5-layer stack of MoS2 in AbA CaC BcB CbC BaB stacking, anion positions in capital letters, lowest atomic plane first | optB86b-vdW (remark: not checked against measurements) | valence-band maximum (VBM) vs. vacuum above the slab -5.529 eV | vacuum-aligned CBM (top-side vacuum reference) -4.568 eV
a 5-layer stack of WS2 in AbA BcB AbA BaB CbC stacking, sites lettered from the bottom, anions in capitals | rev-vdW-DF2 (remark: not checked against measurements) | valence-band maximum (VBM) vs. vacuum above the slab -5.282 eV | vacuum-aligned CBM (top-side vacuum reference) -4.219 eV
5-layer stack of BN in Ab Bc Ca Ab Bc stacking, anion positions in capital letters, lowest atomic plane first | HSE06 on r²SCAN+rVV10 geometries (remark: not checked against measurements) | E_VBM(K) − E_vac (top side) -6.160 eV | VBM weight on layer 1 from the bottom 100 % | VBM weight on layer 2 from the bottom 0.00 % | VBM weight on layer 3 from the bottom 0.00 % | VBM weight on layer 4 from the bottom 0.00 % | VBM weight on layer 5 from the bottom 0.00 %